{"compound": "Cu₄ZnAl", "space_group": "No. 12", "system": "(100) in-plane biaxial strain of +0.75%", "method": "r2SCAN", "remark": "doubtful: it relaxed to a cell whose proportions differ from the given one's by over 8%", "V/N [Å3/atom]": 12.3}